rev-vdW-DF2 predicts that Ru(EtCp)2 adsorbed on Ru(0001) precovered with 10.1 H per nm² (surface cell area 1.59 nm²) (remark: the search may have missed a lower arrangement of the layer) has a net QTAIM charge on the adsorbate of 0.06 e, a change in surface work function after adsorption of -1.32 eV and a maximum harmonic vibrational wavenumber of the adsorbate of 3149 cm-1.
ωB97M-V//ωB97X-D3(BJ) predicts that gaseous In(SiH3)2 (name: bis(silyl)indium) has an energy change of the cation on relaxation from the neutral geometry of -0.90 eV and an anion relaxation energy (E_relaxed − E_neutral geometry) of -0.66 eV.
scalar-relativistic Hartree-Fock gives an isolated pair of neutral Rh and Xe atoms (lowest electronic state found, relative to the separate atoms) (remark: not checked against measurements) an E_int at R = 2.4 Å of 1.646 eV and an E_int at R = 2.6 Å of 0.906 eV.
HISS gives an N dangling bond (backed by three Al) with O in place of the N near the interface of Al2O3 on Al0.25Ga0.75N(0001) (depth 1.3 Å in the Al0.25Ga0.75N, N-polar (000-1) face against Al2O3, interface 2) (remark: one site in one model; not checked against measurements) a passivation reaction energy (negative if exothermic) exchanging atoms with O2 molecules and N2 molecules (Fermi level at mid-gap of Al0.25Ga0.75N) of -4.65 eV.